{"formula": "post-perovskite MgGeO3", "sg": "Cmcm", "case": "O vacancy, site 8f at 0 0.37 0.56", "xc": "r2SCAN with HSE06 band edges", "remark": "further charges may be stable", "photoluminescence linewidth at 300 K for recombination of a valence-band hole with the defect in charge state 0 [eV]": 0.74}